DFT results

1. monoclinic Ba2SrPbSe4 (barium strontium lead selenide) (P2/m, no. 10): SCAN volume 33.3 Å³ per atom
2. trigonal Cd5HgS3Se3 (P3m1, no. 156): Stillinger-Weber (force field) volume 26.3 Å³ per atom
3. triclinic YZr4O9 (yttrium zirconium oxide) (P1, no. 1), at 10 GPa: HSE06 volume 11.6 Å³ per atom
4. cubic NbRhCu4 intermetallic (F-43m, no. 216), at 6 GPa: PBEsol volume 12.2 Å³ per atom
5. tetragonal Na2BaSrAs2 (sodium barium strontium arsenide) (P-4m2, no. 115): HSE06 volume 33.0 Å³ per atom
6. monoclinic NiWSe4 (nickel tungsten selenide) (P2/c, no. 13): PBEsol volume 18.5 Å³ per atom
7. tetragonal Ru2LaSi2N (I4/mmm, no. 139): r2SCAN volume 16.0 Å³ per atom
8. rhombohedral NaBiSn2O6 (sodium bismuth tin oxide) (R3, no. 146): LDA volume 12.7 Å³ per atom
9. trigonal Sn2SiS2Se4 (P3m1, no. 156), at 3 GPa: optB88-vdW volume 22.3 Å³ per atom
10. tetragonal Ag2CdI4 (silver cadmium iodide) (I-42m, no. 121): r2SCAN+D4 volume 37.3 Å³ per atom
11. monoclinic Ga2In3P2Sb3 (C2, no. 5), biaxial ε_∥ = +0.8%, (010) plane: r2SCAN+D3(BJ) volume 28.4 Å³ per atom
12. monoclinic Ba2SnS3 (barium tin sulfide) (C2/c, no. 15): PBEsol volume 29.5 Å³ per atom